Computed values

Calculations on trigonal K₂GeF₆ with r2SCAN yield a bulk modulus of 34 GPa.

Calculations on C₂₈H₂₈Cu₂I₂N₆S₂ [P-1] with r²SCAN+rVV10 yield a mean Bader basin volume (N) of 15.8 Å³, a mean Bader basin volume (H) of 6.5 Å³, a mean Bader basin volume (Cu) of 13.4 Å³, a mean Bader basin volume (C) of 9.7 Å³, a mean Bader basin volume (S) of 24.6 Å³ and a mean Bader basin volume (I) of 48.0 Å³.

Calculations on K₂PuW₃O₁₂ [R-3m] with r²SCAN+U yield a formation energy of -2.43 eV/atom.

With r2SCAN, we obtain for Bi2Cu2HfO4S2 [I4/mmm] a nearest neighbours (Hf–O) of 2.24 Å, a nearest neighbours (Bi–O) of 2.29 Å and a nearest neighbours (Cu–S) of 2.39 Å.

With r2SCAN, we obtain for Pd₂PtAl₃ [P4/mmm] a plasma frequency of 7.38 eV, a rms Fermi velocity of 9.99 ×10⁵ m/s, a resistivity times mean free path of 9.29 ×10⁻¹⁶ Ω m², a lowest plasma frequency of 6.68 eV, a highest plasma frequency of 7.71 eV and a resistivity times mean free path along best axis of 8.53 ×10⁻¹⁶ Ω m².

Calculations on ScNi₂B₄ [Immm] with r2SCAN yield an absorption of a small sphere in water (400 to 700 nm) of 15 μm²/μm³ and an absorption of a small sphere in water (700 to 1350 nm) of 4.7 μm²/μm³.

With r2SCAN, we obtain for BaZr₅N₇ [Cmcm] a nearest neighbours (Zr–N) of 2.03 Å and a nearest neighbours (Ba–N) of 2.66 Å.

With r²SCAN shifted to the HSE06 gap, we obtain for KY(BH₄)₄ [Cmcm] an onset of direct absorption at 1 per μm of 7.48 eV, a calculated onset above band gap of 0.16 eV, an onset of direct absorption at 10 per μm of 7.57 eV, a direct absorption at 589 nm of 0.00 per μm and an efficiency of an ideal solar cell 0.5 μm thick by direct absorption of 0.0 %.

Calculations on TiSnS₄ [P2/m] with r²SCAN+rVV10 yield a nearest neighbours (Ti–S) of 2.44 Å and a nearest neighbours (Sn–S) of 2.53 Å.

With r²SCAN+rVV10, we obtain for ScPSe₃S [P-1] an energy above hull of 8 meV/atom, a cohesive energy of 4.07 eV/atom and a density of 3.89 g/cm³.

With r2SCAN, we obtain for Th3AsN3 [R-3] an electron mass (in the ab plane) of 0.43 m_e and an electron mass (along c) of 0.47 m_e.

With r2SCAN, we obtain for NiZn₈Ga₂ [C2/m] a mean Bader charge (Ni) of -0.46 e, a mean Bader charge (Zn) of 0.09 e and a mean Bader charge (Ga) of -0.12 e.

With r2SCAN, we obtain for MgMnCu₄Al₂ [I4₁/amd] a mean Bader basin volume (Mg) of 5.2 Å³, a mean Bader basin volume (Mn) of 11.7 Å³, a mean Bader basin volume (Cu) of 17.6 Å³ and a mean Bader basin volume (Al) of 9.8 Å³.

Calculations on Li4Sr2PbSn [Pmm2] with r2SCAN yield a resistivity times mean free path along worst axis of 276 ×10⁻¹⁶ Ω m².

With r²SCAN shifted to the HSE06 gap, we obtain for Al₄SnS₇ [Pmn2₁] a refractive index at 589 nm (along a) of 2.31, a refractive index at 589 nm (along b) of 2.28 and a refractive index at 589 nm (along c) of 2.34.

With r2SCAN, we obtain for Ag5ZnAl6 [Cmmm] a plasma frequency of 7.73 eV, a rms Fermi velocity of 10.4 ×10⁵ m/s, a resistivity times mean free path of 9.02 ×10⁻¹⁶ Ω m², a lowest plasma frequency of 7.56 eV, a highest plasma frequency of 8.00 eV and a resistivity times mean free path along best axis of 8.38 ×10⁻¹⁶ Ω m².